First-principles data

The reaction Hf(NMe2)4 → HfC8H24N4(H)* (in which the surface's O-H bond parts, with what it took from the surface in brackets; Hf(NMe2)4 = tetrakis(dimethylamido)hafnium) at a full inhibitor layer of butyltrihydroxysilane (bound by Si(nBu)(OH)3 + OH* → SiC4H11O3* + H2O; 4.2 per nm²), less one molecule per cell, on amorphous HfO<sub>2</sub> film surface with an areal OH density of 6.7/nm² (1.19 nm² cell) was studied in rev-vdW-DF2//r2SCAN+rVV10 (remark: not checked against measurements; one patch of a glass that a learned potential made; the reference layer relaxed to a lower form), where its reaction energy to the adsorbed products, relative to the separated reactants equals -1.38 eV.